Formula  Space group  System  Theory  Remark  Result
H/Si(001)-(2×1)  -  reaction Si2H6(g) + H* → Si2H5* + H2(g) (exchange with a surface group; the molecule's Si atom gives one of its own H atoms to the leaving group, and takes the surface's) at a surface Si atom, surface supercell of 2.36 nm²  rev-vdW-DF2//r2SCAN+rVV10  not checked against measurements  adsorption energy prior to reaction, negative for binding -0.35 eV; ΔE_rxn from the separated reactants to the separated products -0.36 eV; E(adsorbed products) − E(separated reactants), before desorption -0.41 eV; E_des (product) 0.05 eV
Ru(acac)3 adsorbed on hydroxylated α-Al2O3(0001), with 15.3 bridging OH per nm²  -  coverage 0.73 per nm², intact  r2SCAN+rVV10  not checked against measurements  adsorption energy (negative if bound) -1.03 eV
3C-SiC  -  Ga at the C position, defect charge +2, spin moment 3 μ_B, concentration 1·10²⁰ cm⁻³, neglecting scattering by free electrons and holes  r2SCAN + T-matrix and Boltzmann transport  this method missed its lab check on dopants that give free carriers; the defect's scattering is probably a little low; leaves out scattering by the defect's spin or reorientation; may not be converged in the phonon mesh  phonon heat conductivity at a temperature of 200 K 289 W m⁻¹ K⁻¹; phonon heat conductivity at a temperature of 400 K 167 W m⁻¹ K⁻¹; phonon heat conductivity at a temperature of 600 K 121 W m⁻¹ K⁻¹
TaC  Fm3̄m  randomly placed F atoms on C sites, 6% of C sites, equivalent to 2.9 per 100 total lattice sites  PBEsol  -  g(E_F), electronic density of states per atom at the Fermi level 0.31 states/(eV atom)
reaction Rh(C2H4)2(Cp)* → Rh(C2H4)(Cp)* + C2H4* on Rh(111) precovered with 1.3 (Cp) per nm²  -  A = 1.57 nm²  RPBE//rev-vdW-DF2  -  ΔΔE_TS (covered − clean, each vs. gas phase) -0.22 eV
the reaction Si(CH3)(N(CH3)2)* → SiN(CH3)2* + CH3* on Mo(110)  -  -  harmonic transition-state theory on optB88-vdW//rev-vdW-DF2  the same calculation in rev-vdW-DF2 missed its lab check on barriers  log10 of the rate constant of the forward reaction in s⁻¹ at 200 °C 3.1; log10 of the rate constant of the forward reaction in s⁻¹ at 300 °C 4.9; log10 of the rate constant of the forward reaction in s⁻¹ at 400 °C 6.1; log10 k_b (s⁻¹ per site, unit coverages) at 300 °C 2.4
S at the coincidence interface of Cu(111) with N-terminated WC-type TaN(0001)  -  most stable site, one solute atom per 0.66 nm², matched at 4:3 surface cells, rotated by 30°, TaN strained by -0.6% and -0.6%  r²SCAN  an idealized interface, with no sites tried inside the TaN  shortest S-N distance from the solute 1.73 angstrom; q_Bader of the S solute -0.15 e; S solute Voronoi volume 10.7 Å³
ZnO(0001) (wurtzite, hydroxylated, bridging OH 5.6/nm²)  -  gain peak (mostly the O-H stretch of OH bonded to three Zn) in the infrared difference spectrum (after less before, reacting groups only, field normal to the surface, 20 cm-1 line width) of the step O-H* + SiMe3(NMe2) → O-SiMe3* + HNMe2, simulation cell of 1.1 nm²  r2SCAN+rVV10  not checked against measurements; the slab has an unscreened polarization field; the product may have lower forms  IR intensity gain per cell, expressed as a single line of equal peak height 12 km/mol
Ru(CH3NC(CH3)NCH2)(Me-amd)(CO)2 adsorbed on Ru(0001)  -  Me-amd: N,N'-dimethylacetamidinate  r2SCAN+rVV10//rev-vdW-DF2  the same calculation in rev-vdW-DF2 missed its lab check; some starts fell apart, so it may be short-lived  formation energy E_f with respect to solid ruthenium and gaseous CH₄, NH₃, H₂O and H₂ 9.64 eV
wurtzite CoO(0001) with 5.7 bridging OH per nm² (a model of cobalt's native oxide)  -  H2O adsorbed on a full inhibitor layer of acetylacetone (enol) (bound by Hacac + OH* → C5H7O2* + H2O; 2.8 per nm²), 1.40 nm² cell  transition-state theory on optB88-vdW//r2SCAN+rVV10  r2SCAN+rVV10 missed its lab check on layers' densities and losses; includes a rearrangement of the surface; this method nearly closes the oxide's gap  activation energy for molecular desorption from the Arrhenius equation at 250 °C 1.03 eV; lg(k_des/s⁻¹), molecular desorption, T = 150 °C 4.9; lg(k_des/s⁻¹), molecular desorption, T = 250 °C 7.3; lg(k_des/s⁻¹), molecular desorption, T = 350 °C 8.9; lg(k_des/s⁻¹), molecular desorption, T = 450 °C 10.0
gas-phase dissociative ionization e⁻ + Rh(C5Me5)(cod) → Rh(C5Me5) + cod⁺ + 2 e⁻  -  cod: 1,5-cyclooctadiene  ωB97M-V//ωB97X-D3(BJ)  not checked against measurements; the double hybrid and the other functionals disagree  thermochemical threshold E_th(0 K) 12.18 eV
anion-doped polar o-Hf₀.₅Zr₀.₅O₂ with 6.25% of the anion sites occupied by N and 3.12% of the O sites vacant as charge compensation  -  zero stress, one Hf₁₆Zr₁₆O₅₈N₄ SQS supercell, best unconstrained minimum-energy path found for switching 32 f.u.  r2SCAN+rVV10  not checked against measurements  ferroelectric switching barrier 42.2 meV per formula unit